## reaction Ru(hfac)2(CO)2* → Ru(hfac)2(CO)* + CO* on Ru(0001) precovered with 15.7 Zn per nm², 1.59 nm² cell, hfac: hexafluoroacetylacetonate
optB88-vdW//rev-vdW-DF2 results
remark: the same calculation in rev-vdW-DF2 missed its lab check on clean surfaces' barriers; it binds differently on the clean surface
change in transition-state energy from the clean surface, with both energies relative to the gas: 4.05 eV

## surface step chd* → cyclo[CH2CHCHCHCHCH]* + H* on the Rh(111) surface carrying 3.0 preadsorbed PF3 per nm², 1.01 nm² cell, chd: 1,3-cyclohexadiene
rev-vdW-DF2 results
remark: this method missed its lab check on clean surfaces' barriers; the saddle is mainly another motion than the bond's breaking; the clean surface's value is doubtful
change in transition-state energy from the clean surface, with both energies relative to the gas: 0.16 eV

## reaction MoCp2Cl2* → Mo(cyclo[CCHCHCHCH])CpCl2* + H* on Mo(110) precovered with 11.4 Si per nm², 1.75 nm² cell
rev-vdW-DF2 results
remark: this method missed its lab check on clean surfaces' barriers; the surface itself rearranges; it binds differently on the clean surface
change in transition-state energy from the clean surface, with both energies relative to the gas: 2.29 eV